Crystal & Symmetry & Method & Volume [Å³ per atom] \\
\hline
La2Y2PSbBi2 & P2/m & DFT (PBEsol) & 30.1 \\